Computed values

Ag5 Cd1 (#123) was studied in PET-OMAD-S (machine-learned potential), where its average volume per atom equals 17.1 Å³ per atom.
Within r2SCAN, Al₄CO₄ (aluminum tetraoxycarbide) (#36) (ε_biax = -0.5% in the (001) plane) is found to have a maximum first-shell bond length around carbon of 1.951 Å and a relative change in the (001) interplanar spacing of 0.431 %.
Within PBEsol, Cd2 Cs2 Po2 S1 (#12) (+2% [001] uniaxial strain) is found to have a strain energy Es of 0.654 meV atom⁻¹ and a uniaxial stress (tension positive) of 0.291 GPa.
Hf3Au2 (I4/mmm) was studied in PBEsol, where its average DOS within approximately ±0.2 eV of the Fermi level equals 1.034 states/eV per atom, its G_VRH equals 58.68 GPa, its modulus of elasticity (Hill average) equals 154.1 GPa, its elastic tensor component C11 equals 183.1 GPa, its elastic tensor component C12 equals 112.6 GPa and its elastic tensor component C13 equals 118.0 GPa.
Cd4 S3 Se1 Te2 Zn2 (#5) was studied in PET-OMAD-S+D3(BJ) (machine-learned potential), where its average volume per atom equals 25.3 Å³ per atom.
Cs1 I2 (#12) was studied in PBE0, where its calculated band gap equals 3.30 eV.
SiSe₂ (silicon diselenide) (#122) (ε_biax = +2.4% in the (001) plane) was studied in WC, where its calculated direct band gap equals 2.452 eV.
ordered RuGe₀.₄Si₀.₆ (#123) was studied in r2SCAN+rVV10, where its average volume per atom equals 12.8 Å³ per atom.